Computed values

crystal  method  remark  result
Ta3Al2C(100) deposited on YNi2(100)  r2SCAN+rVV10  -  separation work 4.02 J/m2; d_min (film–substrate) 2.00 Å; contact potential difference Φ(film) − Φ(substrate) 0.13 eV
P41212 SiO2(101) on P-3m1 Tm2O2S(0001)  r2SCAN+rVV10  -  separation work 2.30 J/m2; d_min (film–substrate) 1.62 Å; dipole potential step across the interface 2.54 eV
HfSi2(021) deposited on CoSi2(110)  r2SCAN+rVV10  -  separation work 2.90 J/m2; d_min (film–substrate) 2.15 Å; contact potential difference Φ(film) − Φ(substrate) -0.12 eV
AlInAs2(001) [zincblende (100)] deposited on SrTiN2(001)  r2SCAN+rVV10  -  separation work 0.77 J/m2; d_min (film–substrate) 2.10 Å; dipole potential step across the interface 1.33 eV
HfW2(111) deposited on CrO2(101)  r2SCAN+rVV10  -  separation work 5.26 J/m2; d_min (film–substrate) 2.04 Å; contact potential difference Φ(film) − Φ(substrate) -2.07 eV
YCuS2(001) deposited on BaMg2As2(0001)  r2SCAN+rVV10  -  separation work 0.57 J/m2; d_min (film–substrate) 2.36 Å; dipole potential step across the interface 0.25 eV
P-3m1 CaMg2As2(0001) on Pbca HfO2(010)  r2SCAN+rVV10  -  separation work 1.25 J/m2; d_min (film–substrate) 1.94 Å; dipole potential step across the interface -0.79 eV
Fm-3m SrCl2(111) on Fm-3m PbS(111)  r2SCAN+rVV10  -  separation work 0.18 J/m2; d_min (film–substrate) 3.44 Å; dipole potential step across the interface 0.21 eV
P-3m1 PtTe2(0001) on P-6m2 NbN(10-10)  r2SCAN+rVV10  -  separation work 0.50 J/m2; d_min (film–substrate) 2.95 Å; contact potential difference Φ(film) − Φ(substrate) -1.07 eV
anti-CdI2-structured Ta2C(01−12)/K(110) interface  r2SCAN+rVV10  -  ideal work of separation (W_sep) 0.95 J/m2; min(W_sep, 2γ_metal) 0.26 J/m2; Young's contact angle 0 degrees; interface distance d_int 2.60 Å
Fm-3m GeTe(100) on P-4m2 HgCdTe2(001) [zincblende (100)]  r2SCAN+rVV10  -  separation work 0.32 J/m2; d_min (film–substrate) 3.18 Å; dipole potential step across the interface -0.05 eV
CoSi(100) deposited on Tl2PtCl6(100)  r2SCAN+rVV10  this method failed a lab check: work of separation  separation work 0.56 J/m2